c-silicon, C–N defect pair (C<sub>i</sub>–N<sub>i</sub>), Cs-symmetric defect, net charge 0 / RPBE at r2SCAN's lattice / mean N–Si distance over 3 neighbors of the defect N atom in a 64-site cell with one k-point: 1.755 Å / mean C–Si distance over 3 neighbors of the defect C atom in a 64-site cell with one k-point: 1.816 Å